Simulation summary

TaCr2S6 (P-31m) by r2SCAN meta-GGA (remark: doubtful: it includes the strain energy of another functional's geometry) -> energy of mixing from TaS2 and CrS2 in the P-3m1 structure -268.0 meV/atom